thermal ALD of Ru on Ru(0001) using RuH2(PF3)4 and O2, doses: 10 Pa for 2 s then 100 Pa for 10 s, with 5 s purges; a mean-field microkinetic model on RPBE//rev-vdW-DF2 (worse than guessing on published processes) (remark: this model missed its lab check; no growth of Ru, with solid RuO2 favoured; that may be false, as this functional puts deposition too far uphill); net growth per cycle (GPC) of Ru at 100 °C 0.00 atoms/nm²; net growth per cycle (GPC) of Ru at 200 °C 0.00 atoms/nm²; net growth per cycle (GPC) of Ru at 300 °C 0.00 atoms/nm²